Relaxed structures from a DFT study of Mn on Mg's site in MgZn7Se8 (F-43m)

They can include metastable forms and reference structures, such as a clean host or a free molecule. Learned potentials proposed many of the starting structures, and made any amorphous part.

A periodic cell (Mg3MnSe32Zn28, net moment 5 μB), relaxed in HSE06:
64
Lattice="0 11.4043 0 -11.4043 0 0 0 0 11.4043" pbc="T T T"
Zn -8.549 2.85 -0.001
Zn -2.849 8.552 0.001
Zn -5.702 11.401 -0.001
Se -9.95 1.448 1.446
Se -4.272 1.426 1.422
Se -7.148 4.254 1.449
Se -1.424 4.272 1.423
Se -9.976 7.13 1.422
Se -7.128 9.976 1.423
Se -1.442 9.959 1.441
Se -4.247 7.154 1.453
Zn -11.403 2.848 2.85
Zn -5.704 2.851 2.848
Zn -8.551 5.698 2.849
Zn -0.002 8.551 2.848
Zn -2.85 11.399 2.848
Zn -2.851 5.699 2.85
Zn -5.7 8.549 2.852
Zn -8.551 11.4 2.85
Se -7.153 1.456 4.247
Se -9.946 4.248 4.246
Se -1.455 7.154 4.247
Se -4.246 9.947 4.246
Se -1.424 1.425 4.27
Se -4.274 4.276 4.272
Se -7.124 7.127 4.272
Se -9.976 9.977 4.269
Mg -5.697 0.002 5.695
Zn -8.553 2.848 5.701
Zn -2.85 2.851 5.701
Mg -11.397 5.707 5.695
Zn -5.702 5.698 5.701
Zn -2.851 8.55 5.702
Zn -8.55 8.55 5.701
Zn 0.001 11.401 5.701
Se -9.976 1.425 7.127
Se -7.125 4.275 7.125
Se -1.451 4.255 7.146
Se -4.274 7.127 7.124
Se -7.148 9.95 7.147
Se -1.423 9.977 7.129
Se -4.248 1.456 7.151
Se -9.944 7.154 7.152
Zn -0.003 2.852 8.548
Zn -5.702 8.551 8.549
Zn -8.55 11.399 8.549
Zn -5.702 2.849 8.551
Zn -8.552 5.698 8.552
Zn -2.85 5.7 8.55
Zn -11.401 8.55 8.553
Zn -2.852 11.402 8.552
Se -4.249 4.251 9.944
Se -7.152 7.153 9.943
Se -7.127 1.425 9.975
Se -1.448 1.45 9.951
Se -9.976 4.272 9.975
Se -1.423 7.131 9.975
Se -9.951 9.956 9.953
Se -4.271 9.977 9.975
Mn -11.398 0.006 11.397
Zn -2.854 2.85 11.402
Mg -5.697 5.707 11.398
Zn 0.001 5.699 11.403
Zn -8.551 8.549 11.402

A periodic cell (Mg3MnSe32Zn28, charge +3, net moment 2 μB), relaxed in HSE06:
64
Lattice="0 11.4043 0 -11.4043 0 0 0 0 11.4043" pbc="T T T"
Mn -11.401 0 0.002
Zn -2.871 2.865 0.037
Zn -8.535 8.529 0.039
Se -4.28 1.426 1.421
Se -9.94 1.458 1.387
Se -1.424 4.287 1.419
Se -9.974 7.121 1.422
Se -7.113 9.977 1.42
Se -1.43 9.97 1.407
Se -7.153 4.248 1.457
Se -4.235 7.165 1.465
Zn -2.867 0 2.841
Zn -0.033 2.854 2.841
Zn -11.401 8.534 2.842
Zn -8.545 11.367 2.843
Zn -5.703 2.844 2.859
Zn -8.556 5.697 2.859
Zn -2.858 5.691 2.862
Zn -5.71 8.543 2.862
Se -7.18 1.458 4.222
Se -9.942 4.22 4.222
Se -1.455 7.171 4.232
Se -4.229 9.946 4.231
Se -1.419 1.418 4.26
Se -4.273 4.272 4.275
Se -7.129 7.128 4.275
Se -9.982 9.982 4.261
Zn -8.554 2.847 5.706
Zn -2.851 2.846 5.704
Mg -11.403 5.701 5.694
Zn -5.703 5.699 5.705
Zn -2.857 8.544 5.7
Zn -8.555 8.551 5.705
Mg -5.7 11.402 5.694
Zn -0.01 11.391 5.7
Se -9.973 1.428 7.133
Se -7.125 4.277 7.121
Se -4.272 7.13 7.121
Se -1.416 9.985 7.13
Se -4.219 1.453 7.167
Se -1.449 4.237 7.159
Se -9.948 7.182 7.168
Se -7.164 9.952 7.16
Zn -5.698 2.849 8.541
Zn -8.552 5.703 8.542
Zn -2.853 5.699 8.542
Zn -5.701 8.548 8.543
Zn -8.546 0.007 8.554
Zn -11.395 2.856 8.554
Zn -0.023 8.552 8.57
Zn -2.85 11.378 8.57
Se -4.225 4.235 9.934
Se -7.166 7.176 9.934
Se -7.108 1.433 9.968
Se -1.425 1.46 9.988
Se -9.968 4.293 9.969
Se -1.424 7.127 9.979
Se -9.94 9.976 9.989
Se -4.274 9.977 9.979
Zn -8.522 2.879 11.362
Mg -5.7 5.701 11.396
Zn -0.007 5.7 11.402
Zn -2.874 8.528 11.39
Zn -5.701 11.395 11.401

A periodic cell (Mg3MnSe32Zn28, charge -1, net moment 2 μB), relaxed in HSE06:
64
Lattice="0 11.4043 0 -11.4043 0 0 0 0 11.4043" pbc="T T T"
Zn -8.581 2.818 0.021
Mg -5.702 5.704 0.002
Zn -2.818 8.582 0.021
Se -9.995 1.402 1.382
Se -4.275 1.43 1.427
Se -7.157 4.247 1.448
Se -1.42 4.277 1.429
Se -9.973 7.126 1.426
Se -4.239 7.162 1.446
Se -7.121 9.98 1.428
Se -1.421 9.979 1.431
Zn -8.591 0.024 2.807
Zn -11.37 2.81 2.807
Zn -5.708 2.845 2.847
Zn -8.555 5.697 2.848
Zn -2.846 5.703 2.846
Zn -5.695 8.554 2.847
Zn -0.027 8.574 2.828
Zn -2.826 11.376 2.827
Se -7.167 1.447 4.238
Se -9.953 4.238 4.239
Se -1.453 7.155 4.248
Se -4.245 9.949 4.247
Se -1.419 1.431 4.27
Se -4.274 4.278 4.268
Se -7.12 7.125 4.27
Se -9.97 9.978 4.271
Mg -5.705 0.001 5.694
Zn -8.56 2.842 5.702
Zn -2.847 2.847 5.696
Mg -11.398 5.7 5.697
Zn -5.697 5.701 5.702
Zn -8.553 8.55 5.697
Zn -2.845 8.555 5.71
Zn -11.402 11.401 5.701
Se -9.976 1.424 7.131
Se -7.124 4.279 7.121
Se -1.453 4.252 7.146
Se -4.271 7.127 7.131
Se -7.15 9.945 7.147
Se -1.423 9.977 7.135
Se -4.249 1.454 7.153
Se -9.947 7.155 7.156
Zn -2.822 0.037 8.58
Zn -5.705 2.847 8.553
Zn -0.026 2.83 8.576
Zn -8.556 5.697 8.555
Zn -2.842 5.7 8.559
Zn -11.361 8.585 8.586
Zn -5.701 8.555 8.558
Zn -8.569 11.373 8.576
Se -4.254 4.25 9.947
Se -7.155 7.151 9.948
Se -7.127 1.425 9.976
Se -1.431 1.452 9.984
Se -9.976 4.273 9.977
Se -1.418 7.134 9.969
Se -9.949 9.978 9.991
Se -4.268 9.979 9.969
Zn -5.698 0 11.402
Zn -2.837 2.84 11.389
Zn -11.401 5.702 11.403
Zn -8.563 8.567 11.392
Mn -0.017 11.392 11.361

A periodic cell (Mg3MnSe32Zn28, charge +3, net moment 4 μB), relaxed in HSE06:
64
Lattice="0 11.4043 0 -11.4043 0 0 0 0 11.4043" pbc="T T T"
Zn -2.855 2.848 0.031
Zn -8.553 8.546 0.031
Se -9.955 1.446 1.424
Se -4.266 1.422 1.423
Se -7.161 4.24 1.447
Se -1.416 4.281 1.42
Se -9.979 7.135 1.423
Se -7.12 9.984 1.42
Se -1.429 9.972 1.434
Se -4.234 7.167 1.461
Zn -5.708 2.846 2.843
Zn -8.555 5.693 2.843
Zn -0.031 2.85 2.854
Zn -2.857 5.698 2.853
Zn -5.703 8.544 2.854
Zn -0.003 8.54 2.856
Zn -8.551 11.369 2.855
Zn -2.861 11.397 2.856
Se -7.168 1.461 4.225
Se -9.94 4.233 4.225
Se -1.456 7.163 4.24
Se -4.237 9.945 4.24
Se -1.421 1.423 4.271
Se -4.271 4.272 4.273
Se -7.129 7.13 4.273
Se -9.978 9.98 4.271
Mg -5.699 0 5.695
Zn -8.552 2.849 5.694
Zn -2.852 2.847 5.702
Mg -11.4 5.702 5.695
Zn -5.707 5.694 5.7
Zn -8.554 8.549 5.702
Zn -2.859 8.542 5.695
Zn -0.002 11.399 5.697
Se -9.969 1.432 7.122
Se -7.122 4.279 7.127
Se -4.271 7.13 7.132
Se -1.418 9.983 7.122
Se -4.224 1.462 7.171
Se -1.447 4.244 7.162
Se -9.939 7.177 7.171
Se -7.157 9.954 7.162
Zn -8.546 0.016 8.537
Zn -11.385 2.855 8.537
Zn -2.85 5.696 8.55
Zn -0.031 8.545 8.548
Zn -2.856 11.37 8.548
Zn -5.699 2.848 8.551
Zn -8.553 5.702 8.551
Zn -5.705 8.551 8.55
Se -4.222 4.234 9.944
Se -7.167 7.179 9.944
Se -7.119 1.43 9.974
Se -1.422 1.449 9.954
Se -9.971 4.282 9.973
Se -1.42 7.136 9.983
Se -9.952 9.978 9.954
Se -4.265 9.981 9.983
Zn -8.547 2.854 11.374
Mg -5.699 5.702 11.403
Zn -0.001 5.696 11.395
Zn -2.859 8.542 11.401
Zn -5.705 11.4 11.395
Mn 0.001 11.402 11.4

A periodic cell (Mg3MnSe32Zn28, charge -1, net moment 4 μB), relaxed in HSE06:
64
Lattice="0 11.4043 0 -11.4043 0 0 0 0 11.4043" pbc="T T T"
Zn -2.849 2.846 0.001
Mg -5.702 5.699 -0.001
Zn -8.555 8.551 0.001
Mn -0.009 11.392 0.001
Se -9.952 1.449 1.444
Se -4.272 1.425 1.422
Se -1.422 4.274 1.421
Se -9.976 7.129 1.422
Se -7.127 9.979 1.421
Se -7.157 4.244 1.453
Se -4.243 7.158 1.453
Se -1.455 9.946 1.455
Zn -2.846 0.004 2.846
Zn -0.002 2.844 2.846
Zn -5.697 2.852 2.844
Zn -8.548 5.704 2.844
Zn -11.397 8.554 2.847
Zn -8.557 11.398 2.846
Zn -2.851 5.695 2.85
Zn -5.706 8.55 2.85
Se -7.157 1.455 4.24
Se -9.945 4.244 4.24
Se -1.454 7.159 4.242
Se -4.242 9.947 4.242
Se -1.422 1.425 4.271
Se -4.274 4.274 4.273
Se -7.126 7.127 4.273
Se -9.976 9.979 4.272
Zn -11.401 0 5.699
Zn -8.555 2.846 5.704
Zn -2.844 2.853 5.695
Mg -11.403 5.699 5.699
Zn -5.699 5.702 5.699
Zn -8.548 8.556 5.695
Zn -2.85 8.551 5.706
Mg -5.702 11.402 5.699
Se -9.977 1.424 7.127
Se -7.126 4.275 7.124
Se -4.273 7.128 7.126
Se -1.421 9.98 7.127
Se -4.242 1.456 7.154
Se -1.454 4.246 7.155
Se -9.945 7.159 7.154
Se -7.155 9.947 7.155
Zn -8.548 0.003 8.548
Zn -11.398 2.853 8.548
Zn -2.844 5.706 8.548
Zn -5.695 8.557 8.549
Zn -5.705 2.847 8.554
Zn -8.554 5.696 8.554
Zn -0.001 8.552 8.554
Zn -2.85 11.4 8.554
Se -1.448 1.452 9.948
Se -4.242 4.246 9.944
Se -7.155 7.159 9.944
Se -9.948 9.953 9.948
Se -7.127 1.424 9.976
Se -9.977 4.274 9.976
Se -1.421 7.129 9.976
Se -4.272 9.979 9.976
Zn -5.699 0 11.401
Zn -8.55 2.851 11.397
Zn -11.401 5.702 11.402
Zn -2.846 8.555 11.397

A periodic cell (Mg3MnSe32Zn28, charge +3, net moment 2 μB), relaxed in DD-RSH-CAM:
64
Lattice="0 11.4043 0 -11.4043 0 0 0 0 11.4043" pbc="T T T"
Zn -2.869 2.863 0.03
Zn -8.539 8.532 0.03
Se -4.273 1.421 1.419
Se -7.145 4.256 1.45
Se -1.423 4.283 1.418
Se -9.979 7.128 1.42
Se -7.118 9.977 1.418
Se -9.921 1.479 1.452
Se -4.238 7.163 1.46
Se -1.44 9.961 1.451
Zn -0.001 8.531 2.849
Zn -2.871 11.401 2.85
Zn -5.7 2.844 2.852
Zn -0.039 2.866 2.859
Zn -8.557 5.701 2.852
Zn -2.853 5.692 2.857
Zn -5.71 8.547 2.857
Zn -8.535 11.361 2.859
Se -7.165 1.458 4.236
Se -9.942 4.236 4.237
Se -1.449 7.157 4.247
Se -4.244 9.951 4.246
Se -1.42 1.416 4.266
Se -4.274 4.273 4.272
Se -7.128 7.126 4.273
Se -9.984 9.981 4.266
Zn -8.555 2.845 5.708
Zn -2.854 2.851 5.703
Zn -5.701 5.698 5.705
Mg 0.001 5.702 5.692
Zn -8.55 8.546 5.704
Zn -2.857 8.544 5.696
Mg -5.7 11.401 5.692
Zn -0.01 11.39 5.702
Se -9.976 1.425 7.13
Se -4.24 1.454 7.149
Se -7.124 4.276 7.124
Se -1.445 4.255 7.142
Se -4.27 7.131 7.123
Se -7.146 9.956 7.142
Se -1.417 9.984 7.13
Se -9.947 7.161 7.15
Zn 0 2.859 8.542
Zn -2.851 5.704 8.547
Zn -5.697 8.55 8.547
Zn -8.542 11.403 8.543
Zn -5.702 2.847 8.551
Zn -8.553 5.698 8.551
Zn -0.019 8.54 8.552
Zn -2.862 11.382 8.552
Se -1.455 1.479 9.944
Se -4.237 4.251 9.941
Se -7.151 7.165 9.941
Se -9.922 9.947 9.944
Se -7.115 1.428 9.969
Se -9.972 4.284 9.968
Se -1.417 7.134 9.982
Se -4.267 9.983 9.981
Mn 0.001 -0.001 11.401
Zn -8.533 2.867 11.371
Mg -5.698 5.704 11.402
Zn -0.003 5.698 11.402
Zn -2.864 8.537 11.394
Zn -5.702 11.396 11.402

A periodic cell (Mg3MnSe32Zn28, charge +2, net moment 3 μB), relaxed in DD-RSH-CAM:
64
Lattice="0 11.4043 0 -11.4043 0 0 0 0 11.4043" pbc="T T T"
Zn -2.857 2.85 0.021
Zn -8.551 8.545 0.021
Zn -2.856 8.544 0.001
Se -4.271 1.42 1.421
Se -7.146 4.254 1.443
Se -1.419 4.278 1.419
Se -9.98 7.129 1.421
Se -7.122 9.982 1.42
Se -1.444 9.956 1.444
Se -9.935 1.466 1.451
Se -4.247 7.153 1.45
Zn -5.704 2.847 2.846
Zn -8.553 5.696 2.846
Zn -0.021 2.851 2.858
Zn -2.855 5.7 2.853
Zn -5.7 8.546 2.853
Zn -0.003 8.543 2.857
Zn -8.55 11.381 2.858
Zn -2.857 11.397 2.856
Se -7.153 1.455 4.242
Se -9.947 4.247 4.242
Se -1.452 7.152 4.247
Se -4.249 9.949 4.247
Se -1.422 1.421 4.271
Se -4.274 4.272 4.272
Se -7.129 7.127 4.272
Se -9.979 9.979 4.271
Zn -11.4 0 5.703
Zn -8.553 2.849 5.699
Zn -2.848 2.848 5.702
Zn -5.704 5.697 5.703
Mg 0.001 5.706 5.695
Zn -2.856 8.545 5.698
Zn -8.553 8.553 5.703
Mg -5.695 11.402 5.694
Se -9.973 1.429 7.122
Se -7.124 4.276 7.125
Se -1.444 4.254 7.145
Se -4.273 7.127 7.129
Se -7.147 9.957 7.146
Se -1.421 9.981 7.12
Se -4.243 1.455 7.154
Se -9.946 7.159 7.154
Zn -8.542 0.012 8.54
Zn -11.39 2.859 8.54
Zn -0.022 8.544 8.548
Zn -2.858 11.38 8.548
Zn -5.701 2.848 8.553
Zn -8.553 5.7 8.553
Zn -2.848 5.696 8.553
Zn -5.704 8.553 8.553
Se -1.45 1.466 9.933
Se -4.242 4.246 9.947
Se -7.155 7.16 9.947
Se -9.936 9.951 9.933
Se -7.124 1.428 9.973
Se -9.973 4.276 9.972
Se -1.422 7.129 9.979
Se -4.271 9.979 9.979
Mn -11.399 0.002 11.4
Zn -5.705 0 11.399
Zn -8.543 2.858 11.389
Zn -11.4 5.696 11.398
Mg -5.695 5.706 11.403

A periodic cell (Mg3MnSe32Zn28, charge +1, net moment 4 μB), relaxed in DD-RSH-CAM:
64
Lattice="0 11.4043 0 -11.4043 0 0 0 0 11.4043" pbc="T T T"
Zn -2.865 2.856 0.001
Zn -8.546 8.536 0.001
Zn -2.855 8.545 0
Se -4.273 1.425 1.423
Se -7.145 4.255 1.446
Se -1.426 4.28 1.422
Se -9.976 7.127 1.423
Se -7.122 9.976 1.422
Se -9.931 1.472 1.46
Se -4.247 7.154 1.455
Se -1.446 9.955 1.45
Zn -5.704 2.846 2.843
Zn -8.554 5.696 2.844
Zn -0.002 8.544 2.847
Zn -8.553 11.377 2.849
Zn -2.855 11.398 2.847
Zn -0.024 2.849 2.851
Zn -2.855 5.7 2.854
Zn -5.701 8.546 2.853
Se -7.154 1.451 4.243
Se -9.951 4.247 4.244
Se -1.424 1.421 4.274
Se -4.275 4.272 4.275
Se -7.128 7.126 4.275
Se -1.449 7.155 4.25
Se -9.979 9.977 4.274
Se -4.246 9.953 4.25
Mg -5.694 0.001 5.694
Zn -8.558 2.843 5.697
Zn -2.848 2.848 5.7
Mg -11.4 5.707 5.694
Zn -5.705 5.696 5.699
Zn -2.852 8.549 5.702
Zn -8.553 8.552 5.7
Zn -11.403 11.402 5.7
Se -9.976 1.425 7.126
Se -7.127 4.273 7.121
Se -1.443 4.257 7.144
Se -4.271 7.129 7.127
Se -7.143 9.958 7.144
Se -1.418 9.983 7.131
Se -4.242 1.454 7.156
Se -9.947 7.159 7.156
Zn -8.545 0.001 8.541
Zn -5.702 2.85 8.55
Zn -11.399 2.856 8.541
Zn -8.55 5.699 8.549
Zn -2.85 5.696 8.549
Zn -5.704 8.551 8.548
Zn -0.01 8.546 8.553
Zn -2.854 11.39 8.553
Se -1.453 1.473 9.947
Se -4.251 4.255 9.948
Se -7.146 7.151 9.947
Se -9.93 9.949 9.947
Se -7.123 1.426 9.974
Se -9.974 4.279 9.974
Se -1.421 7.129 9.981
Se -4.271 9.98 9.981
Mn -11.396 0.005 11.392
Zn -8.542 2.859 11.387
Zn -11.402 5.696 11.402
Mg -5.695 5.707 11.4
Zn -5.705 11.402 11.402

A periodic cell (Mg3MnSe32Zn28, net moment 5 μB), relaxed in DD-RSH-CAM:
64
Lattice="0 11.4043 0 -11.4043 0 0 0 0 11.4043" pbc="T T T"
Zn -2.856 2.853 0
Zn -8.549 8.546 0.001
Se -4.274 1.424 1.423
Se -7.144 4.257 1.444
Se -1.423 4.274 1.423
Se -9.977 7.127 1.423
Se -4.249 7.151 1.449
Se -7.125 9.976 1.423
Se -9.937 1.463 1.46
Se -1.456 9.946 1.455
Zn -5.703 2.85 2.847
Zn -8.551 5.698 2.847
Zn -0.001 2.851 2.854
Zn -2.85 5.698 2.85
Zn -5.701 8.549 2.851
Zn 0.001 8.549 2.851
Zn -8.549 11.398 2.853
Zn -2.853 11.402 2.851
Se -7.149 1.451 4.249
Se -9.95 4.252 4.25
Se -1.45 7.151 4.249
Se -4.25 9.951 4.25
Se -1.423 1.424 4.273
Se -4.274 4.274 4.273
Se -7.126 7.126 4.273
Se -9.977 9.977 4.273
Mg -5.695 0.003 5.695
Zn -8.554 2.847 5.701
Zn -2.848 2.851 5.7
Mg -11.398 5.707 5.695
Zn -5.702 5.699 5.701
Zn -8.55 8.552 5.701
Zn -2.85 8.55 5.702
Zn 0.001 11.401 5.701
Se -9.977 1.424 7.126
Se -4.25 1.452 7.148
Se -7.127 4.274 7.125
Se -1.445 4.258 7.142
Se -4.274 7.127 7.125
Se -9.949 7.151 7.149
Se -7.144 9.956 7.143
Se -1.423 9.977 7.126
Zn 0 2.855 8.544
Zn -2.848 5.7 8.55
Zn 0 8.547 8.55
Zn -5.702 8.552 8.549
Zn -8.546 11.402 8.545
Zn -2.855 11.399 8.548
Zn -5.702 2.848 8.552
Zn -8.553 5.698 8.552
Se -1.462 1.464 9.937
Se -4.251 4.253 9.948
Se -7.149 7.151 9.948
Se -9.938 9.941 9.938
Se -7.126 1.424 9.975
Se -9.977 4.274 9.975
Se -1.423 7.127 9.976
Se -4.274 9.977 9.975
Mn -11.398 0.005 11.397
Zn -8.546 2.854 11.401
Mg -5.696 5.707 11.398
Zn 0.001 5.699 11.403
Zn -2.852 8.549 11.402
Zn -5.702 11.401 11.403

A periodic cell (Mg3MnSe32Zn28, charge -1, net moment 2 μB), relaxed in DD-RSH-CAM:
64
Lattice="0 11.4043 0 -11.4043 0 0 0 0 11.4043" pbc="T T T"
Zn -8.58 2.82 0.021
Zn -11.399 5.701 0
Mg -5.699 5.705 0
Zn -2.818 8.583 0.026
Se -9.977 1.423 1.421
Se -4.268 1.423 1.427
Se -7.15 4.251 1.443
Se -1.422 4.273 1.423
Se -9.978 7.134 1.428
Se -4.245 7.154 1.446
Se -7.127 9.978 1.424
Se -1.421 9.981 1.426
Zn -8.582 0.022 2.821
Zn -11.376 2.82 2.821
Zn -5.704 2.843 2.843
Zn -8.558 5.698 2.844
Zn -2.843 5.7 2.847
Zn -5.696 8.557 2.847
Zn -0.036 8.576 2.826
Zn -2.825 11.368 2.826
Se -7.155 1.449 4.249
Se -9.952 4.248 4.25
Se -1.423 1.422 4.267
Se -4.275 4.275 4.27
Se -7.124 7.126 4.269
Se -1.451 7.151 4.257
Se -9.978 9.975 4.267
Se -4.248 9.951 4.258
Mg -5.703 0.001 5.692
Zn -8.563 2.839 5.706
Zn -2.842 2.846 5.694
Mg -11.4 5.7 5.694
Zn -5.7 5.699 5.702
Zn -8.554 8.556 5.695
Zn -2.84 8.56 5.715
Zn -11.401 11.402 5.7
Se -9.978 1.422 7.137
Se -4.257 1.453 7.138
Se -7.128 4.273 7.125
Se -1.449 4.258 7.142
Se -9.948 7.145 7.14
Se -4.273 7.127 7.128
Se -7.142 9.952 7.142
Se -1.418 9.983 7.14
Zn -2.835 0.034 8.572
Zn -5.702 2.845 8.556
Zn -0.03 2.83 8.573
Zn -8.558 5.697 8.557
Zn -2.839 5.704 8.559
Zn -11.366 8.57 8.575
Zn -5.696 8.56 8.559
Zn -8.569 11.371 8.574
Se -7.129 1.425 9.975
Se -1.451 1.453 9.964
Se -9.977 4.269 9.975
Se -4.253 4.258 9.951
Se -7.146 7.149 9.951
Se -1.418 7.135 9.979
Se -9.95 9.956 9.967
Se -4.265 9.982 9.977
Zn -5.699 0 11.403
Mn -0.001 0.002 11.358
Zn -2.839 2.836 11.387
Zn -8.567 8.565 11.388

A periodic cell (Mg3MnSe32Zn28, charge +3, net moment 4 μB), relaxed in DD-RSH-CAM:
64
Lattice="0 11.4043 0 -11.4043 0 0 0 0 11.4043" pbc="T T T"
Zn -2.86 2.851 0.024
Zn -8.549 8.541 0.025
Zn -2.863 8.538 0.002
Se -4.264 1.421 1.423
Se -7.147 4.254 1.444
Se -1.416 4.279 1.419
Se -9.98 7.137 1.423
Se -7.122 9.985 1.419
Se -9.928 1.472 1.453
Se -4.247 7.154 1.457
Se -1.45 9.951 1.455
Zn -5.705 2.844 2.841
Zn -8.557 5.695 2.841
Zn -0.026 2.853 2.858
Zn -2.855 5.696 2.852
Zn -5.705 8.545 2.852
Zn -0.01 8.536 2.859
Zn -8.547 11.375 2.859
Zn -2.865 11.391 2.859
Se -7.155 1.458 4.239
Se -9.942 4.246 4.239
Se -1.42 1.422 4.269
Se -4.271 4.272 4.272
Se -7.129 7.13 4.273
Se -1.451 7.151 4.252
Se -4.25 9.95 4.252
Se -9.979 9.981 4.269
Mg -5.699 0 5.694
Zn -8.554 2.847 5.697
Zn -2.85 2.846 5.7
Mg -11.401 5.702 5.694
Zn -5.706 5.695 5.7
Zn -2.857 8.544 5.696
Zn -8.555 8.552 5.7
Zn -0.002 11.4 5.698
Se -9.971 1.43 7.124
Se -7.122 4.279 7.127
Se -1.442 4.257 7.148
Se -4.27 7.131 7.132
Se -7.144 9.958 7.148
Se -1.417 9.984 7.123
Se -4.237 1.459 7.157
Se -9.942 7.164 7.157
Zn -8.542 0.009 8.534
Zn -11.392 2.859 8.534
Zn -0.026 8.54 8.544
Zn -2.861 11.375 8.544
Zn -5.702 2.847 8.553
Zn -8.554 5.699 8.553
Zn -2.848 5.697 8.551
Zn -5.704 8.553 8.551
Se -1.451 1.473 9.93
Se -4.236 4.248 9.948
Se -7.153 7.165 9.948
Se -9.928 9.95 9.93
Se -7.121 1.428 9.975
Se -9.973 4.28 9.975
Se -1.419 7.137 9.983
Se -4.264 9.982 9.984
Zn -8.543 2.858 11.381
Mg -5.698 5.703 11.403
Zn -0.001 5.696 11.396
Zn -5.705 11.4 11.396
Mn -0.001 11.399 11.402

A periodic cell (Mg3MnSe32Zn28, charge -1, net moment 4 μB), relaxed in DD-RSH-CAM:
64
Lattice="0 11.4043 0 -11.4043 0 0 0 0 11.4043" pbc="T T T"
Zn -2.855 2.852 0.001
Zn -8.549 8.546 0.001
Mn -0.007 11.394 0
Se -4.272 1.424 1.422
Se -7.147 4.254 1.447
Se -1.422 4.273 1.421
Se -9.976 7.129 1.422
Se -4.253 7.148 1.448
Se -7.128 9.979 1.421
Se -9.939 1.462 1.456
Se -1.467 9.933 1.467
Zn -5.697 2.852 2.844
Zn -8.549 5.704 2.844
Zn -2.85 5.695 2.849
Zn -5.706 8.551 2.849
Zn -2.852 0.003 2.852
Zn -0.002 2.85 2.852
Zn -11.398 8.548 2.852
Zn -8.551 11.398 2.852
Se -7.148 1.45 4.25
Se -9.951 4.254 4.25
Se -1.422 1.424 4.271
Se -4.274 4.274 4.273
Se -7.127 7.127 4.273
Se -1.449 7.148 4.253
Se -9.977 9.979 4.272
Se -4.253 9.952 4.252
Zn -11.402 -0.001 5.699
Mg -5.702 -0.001 5.699
Zn -8.555 2.846 5.704
Zn -2.844 2.853 5.695
Mg -11.402 5.699 5.699
Zn -5.7 5.701 5.7
Zn -8.548 8.557 5.696
Zn -2.849 8.552 5.706
Se -9.977 1.424 7.127
Se -4.253 1.451 7.144
Se -7.127 4.275 7.125
Se -1.448 4.256 7.145
Se -9.95 7.148 7.144
Se -4.273 7.128 7.126
Se -7.145 9.953 7.145
Se -1.422 9.979 7.128
Zn -8.542 0.003 8.542
Zn -11.398 2.859 8.542
Zn -2.843 5.706 8.549
Zn 0 8.547 8.548
Zn -5.695 8.557 8.549
Zn -2.855 11.401 8.548
Zn -5.705 2.847 8.553
Zn -8.554 5.696 8.554
Se -1.46 1.466 9.934
Se -4.252 4.256 9.949
Se -7.145 7.149 9.949
Se -9.935 9.941 9.935
Se -7.127 1.424 9.977
Se -9.977 4.274 9.977
Se -1.421 7.13 9.977
Se -4.271 9.979 9.977
Zn -5.699 -0.001 11.402
Zn -8.544 2.856 11.397
Zn -11.402 5.702 11.402
Mg -5.702 5.699 11.402
Zn -2.852 8.549 11.398
